{"formula": "Be3As2", "sg": "P63/mmc", "xc": "DFT (PBEsol)", "lowest optical phonon frequency at Γ (imaginary shown as negative) [1/cm]": -272.4, "mean high-frequency relative permittivity": 11.40, "mean long-wavelength refractive index": 3.376, "birefringence (n_e − n_o)": 0.361}
{"formula": "rhombohedral InGa₃AlN₅", "sg": "R3m", "case": "biaxially strained by +1.6% in the (0001) plane", "xc": "DFT (PBEsol)", "lowest optical phonon frequency at Γ (imaginary shown as negative) [1/cm]": 68.30}
{"formula": "tetragonal MgHf₂Au₃", "sg": "P4/mmm", "case": "under an applied pressure of 2.5 GPa", "xc": "hybrid DFT (HSE06)", "lowest optical phonon frequency at Γ (imaginary shown as negative) [1/cm]": 52.85}
{"formula": "triclinic Na₂InLaIBr₅", "sg": "P1", "xc": "DFT (PBEsol)", "lowest optical phonon frequency at Γ (imaginary shown as negative) [1/cm]": 33.20, "mean high-frequency relative permittivity": 3.835, "mean long-wavelength refractive index": 1.958}
{"formula": "tetragonal LaIrGe₃", "sg": "I4mm", "xc": "DFT (PBEsol)", "lowest optical phonon frequency at Γ (imaginary shown as negative) [1/cm]": 93.34}
{"formula": "orthorhombic ScAl₂B₂N₅", "sg": "Imm2", "xc": "DFT (PBEsol)", "lowest optical phonon frequency at Γ (imaginary shown as negative) [1/cm]": 120.1, "mean high-frequency relative permittivity": 5.952, "mean long-wavelength refractive index": 2.440}
{"formula": "trigonal HfTi₂SiC₄", "sg": "P3m1", "xc": "DFT (r2SCAN)", "lowest optical phonon frequency at Γ (imaginary shown as negative) [1/cm]": 76.10}
{"formula": "monoclinic Si", "sg": "C2/m", "case": "[100] axis strained uniaxially by +2%", "xc": "DFT (r2SCAN)", "lowest optical phonon frequency at Γ (imaginary shown as negative) [1/cm]": 101.5, "average lattice thermal conductivity at 300 K [W/mK]": 63.28, "average κ_L at 300 K (isotopically pure) [W/mK]": 65.96, "experimental value": "unstrained Si (Fd-3m): thermal conductivity 150 W/(m K) (bulk)"}
{"formula": "monoclinic Sn₂CdO₂Cl₂", "sg": "C2/m", "case": "lattice parameters set to Sn₂ZnO₂Cl₂ values", "xc": "rVV10", "lowest optical phonon frequency at Γ (imaginary shown as negative) [1/cm]": 58.33}
{"formula": "triclinic BaBO₃", "sg": "P1", "xc": "DFT (PBEsol)", "lowest optical phonon frequency at Γ (imaginary shown as negative) [1/cm]": 52.50, "mean high-frequency relative permittivity": 2.987, "mean long-wavelength refractive index": 1.728}
{"formula": "tetragonal AgCu₅", "sg": "P4/mmm", "case": "under an applied pressure of 10 GPa", "xc": "EAM (force field)", "lowest optical phonon frequency at Γ (imaginary shown as negative) [1/cm]": 90.46}
{"formula": "monoclinic YScO₄", "sg": "Cm", "case": "under an applied pressure of 3 GPa", "xc": "hybrid DFT (HSE06)", "lowest optical phonon frequency at Γ (imaginary shown as negative) [1/cm]": 171.3}
{"formula": "orthorhombic GaAl₃AsSb₃", "sg": "Amm2", "case": "under an applied pressure of 1 GPa", "xc": "N12", "lowest optical phonon frequency at Γ (imaginary shown as negative) [1/cm]": 47.59}
{"formula": "Sr2Pd", "sg": "I4/mmm", "xc": "DFT (r2SCAN)", "lowest optical phonon frequency at Γ (imaginary shown as negative) [1/cm]": 51.13}
{"formula": "Cs3PS3", "sg": "R3m", "case": "+1.5% uniaxial strain along [1-100], other dimensions held", "xc": "DFT (r2SCAN)", "lowest optical phonon frequency at Γ (imaginary shown as negative) [1/cm]": 38.16, "mean high-frequency relative permittivity": 3.644, "mean long-wavelength refractive index": 1.909}
{"formula": "rhombohedral NaAlS₂", "sg": "R3m", "xc": "PET-MAD-S 1.6 (machine-learned potential)", "lowest optical phonon frequency at Γ (imaginary shown as negative) [1/cm]": 133.4, "average lattice thermal conductivity at 300 K [W/mK]": 6.263, "κ_L perpendicular to c at 300 K [W/mK]": 7.868, "κ_ph ∥ c at 300 K [W/mK]": 3.054, "average κ_L at 300 K (isotopically pure) [W/mK]": 6.289}
{"formula": "orthorhombic Sr₂MgSb₂", "sg": "Cmc2₁", "xc": "AM05", "lowest optical phonon frequency at Γ (imaginary shown as negative) [1/cm]": 57.90}
{"formula": "SrCa2LaIr", "sg": "P4/mmm", "xc": "DFT (PBEsol)", "lowest optical phonon frequency at Γ (imaginary shown as negative) [1/cm]": 51.25}
{"formula": "tetragonal ZrNb₂W₃", "sg": "P4/mmm", "case": "lattice parameters set to MoNb₂W₃ values", "xc": "DFT (r2SCAN)", "lowest optical phonon frequency at Γ (imaginary shown as negative) [1/cm]": 66.49}
{"formula": "orthorhombic HfTiNiSi₃", "sg": "Amm2", "xc": "DFT (PBEsol)", "lowest optical phonon frequency at Γ (imaginary shown as negative) [1/cm]": 108.8}
{"formula": "SC16 GaAs", "sg": "Pa-3", "case": "+3% uniaxial strain along [001], other dimensions held", "xc": "DFT (PBEsol)", "lowest optical phonon frequency at Γ (imaginary shown as negative) [1/cm]": 59.83}
{"formula": "tetragonal Hf₃RhCu₂", "sg": "P4/mmm", "xc": "DFT (PBEsol)", "lowest optical phonon frequency at Γ (imaginary shown as negative) [1/cm]": 59.32}
{"formula": "PbSi3C3Sn", "sg": "Pm", "xc": "DFT (PBEsol)", "lowest optical phonon frequency at Γ (imaginary shown as negative) [1/cm]": 66.95}
{"formula": "Be2Zn3Se4Te", "sg": "R3m", "case": "-3% biaxial strain in the (11-20) plane, other dimensions held", "xc": "SevenNet-0+D3(BJ) (machine-learned potential)", "lowest optical phonon frequency at Γ (imaginary shown as negative) [1/cm]": 32.60}